DFT results

| Crystal | System | Method | Remark | ⁶⁷Zn quadrupole coupling C_Q (eQV_zz/h) [MHz] | Quadrupole asymmetry parameter η |
|---|---|---|---|---|---|
| amorphous InGaZnO4 | Zn atom (with a share of the trapped electrons; neighbours O at 1.94, 1.99 and 1.99 Å; nearest metal In at 2.58 Å; 2.2 Å from the defect) at an O vacancy holding one H (charge -1; as H on metal; the missing O was bonded to 1 In and 3 Zn; nearest metals In at 1.4 Å, Zn at 2.2 Å, Zn at 2.4 Å, Zn at 3.0 Å and In at 3.2 Å) | LAK on r2SCAN geometries | such values missed their lab check; a learned potential made the glass; metals trap two of the electrons, and in HSE06 such forms are almost never as stable as charge +1; includes a lasting rearrangement of the glass | 11.5 | 0.32 |